Q: What does LDA give for CrCo2Ni9 (P4/mmm)?
A: The lowest zone-center optical phonon frequency (negative if imaginary) is 120.7 1/cm.

Task: estimate the SevenNet-l3i5 (machine-learned potential) result for Cd7ZnS7Se (R3m).
Answer: lowest zone-center optical phonon frequency (negative if imaginary) 19.09 1/cm

Q: What does PBEsol give for trigonal Zn3MgSe3Te (No. 156)?
A: The lowest zone-center optical phonon frequency (negative if imaginary) is 34.54 1/cm.

Task: estimate the PBEsol result for tetragonal ZrTiPd2Si2 (zirconium titanium palladium silicide) (No. 115).
Answer: lowest zone-center optical phonon frequency (negative if imaginary) 125.6 1/cm

Task: estimate the PET-OMat-S (machine-learned potential) result for tetragonal Pb4GeSe2Te3 (No. 107).
Answer: lowest zone-center optical phonon frequency (negative if imaginary) -99.99 1/cm

Q: What does PBEsol give for cubic PbNbS3 (lead niobium sulfide) (No. 221)?
A: The lowest zone-center optical phonon frequency (negative if imaginary) is -85.47 1/cm.

Q: What does PBEsol give for rhombohedral InGeP (No. 160)?
A: The lowest zone-center optical phonon frequency (negative if imaginary) is 32.26 1/cm.

Q: What does PET-OMat-S (machine-learned potential) give for tetragonal Ag-Co-Ni-Al compound Ag2CoNiAl4 (No. 99)?
A: The lowest zone-center optical phonon frequency (negative if imaginary) is 47.91 1/cm.

Q: What does PBEsol give for tetragonal Hf-V-Al compound Hf2VAl (No. 123)?
A: The lowest zone-center optical phonon frequency (negative if imaginary) is 103.6 1/cm, the spectral reflectance at 589 nm is 51.83 %, the index of refraction n for 589 nm light is 4.536, the 589 nm extinction coefficient is 2.649, the index of refraction n for 193 nm light is 1.296 and the 193 nm extinction coefficient is 2.089.

Task: estimate the PET-MAD-S 1.6 (machine-learned potential) result for rhombohedral K5H4Cl (No. 166).
Answer: lowest zone-center optical phonon frequency (negative if imaginary) 50.92 1/cm

Q: What does EAM (force field) give for triclinic W-Mo-Ni compound W2Mo2Ni (No. 1)?
A: The lowest zone-center optical phonon frequency (negative if imaginary) is 128.4 1/cm.

Q: What does PBEsol give for cubic Li-Lu-Ni-Pb compound LiLuNiPb (No. 216)?
A: The lowest zone-center optical phonon frequency (negative if imaginary) is 122.0 1/cm.

Q: What does SevenNet-l3i5 (machine-learned potential) give for Fe2PtCo2NiGa2 (P-4m2)?
A: The lowest zone-center optical phonon frequency (negative if imaginary) is 77.77 1/cm.

Task: estimate the MACE-MPA-0+D3(BJ) (machine-learned potential) result for ZnSc2GeN4 (I-42m).
Answer: lowest zone-center optical phonon frequency (negative if imaginary) 140.0 1/cm

Q: What does PBEsol give for rhombohedral ZnSnBr6 (zinc tin bromide) (No. 148)?
A: The lowest zone-center optical phonon frequency (negative if imaginary) is 43.73 1/cm.

Q: What does PET-OMAD-S (machine-learned potential) give for monoclinic HgLi2GeS3Se (No. 8)?
A: The lowest zone-center optical phonon frequency (negative if imaginary) is 47.05 1/cm.

Task: estimate the PET-OMat-S (machine-learned potential) result for TiRu7 (Fm-3m).
Answer: lowest zone-center optical phonon frequency (negative if imaginary) 42.80 1/cm

Task: estimate the PBEsol result for Mo3Ru4Co (Cmm2).
Answer: lowest zone-center optical phonon frequency (negative if imaginary) 79.69 1/cm

Task: estimate the r²SCAN result for α-NbO2 (I41/a).
Answer: lowest zone-center optical phonon frequency (negative if imaginary) 72.15 1/cm

Task: estimate the PET-OMat-S (machine-learned potential) result for monoclinic Mn-Pd-Ni compound Mn2Pd2Ni3 (No. 12).
Answer: lowest zone-center optical phonon frequency (negative if imaginary) 112.2 1/cm

Q: What does PET-OMat-S (machine-learned potential) give for rhombohedral InGa6N7 (indium gallium nitride) (No. 160)?
A: The lowest zone-center optical phonon frequency (negative if imaginary) is 56.81 1/cm.

Q: What does PET-OMAD-S (machine-learned potential) give for rhombohedral Sr2SbTaO6 (No. 148) (under an applied pressure of 6 GPa)?
A: The lowest zone-center optical phonon frequency (negative if imaginary) is -41.03 1/cm.

Q: What does r2SCAN+D3(BJ) give for triclinic C26H26S2 (No. 2) (under an applied pressure of 4 GPa)?
A: The lowest zone-center optical phonon frequency (negative if imaginary) is 83.27 1/cm.

Q: What does SevenNet-0 (machine-learned potential) give for tetragonal BaAl2ZrO6 (barium aluminum zirconium oxide) (No. 123)?
A: The lowest zone-center optical phonon frequency (negative if imaginary) is -244.2 1/cm.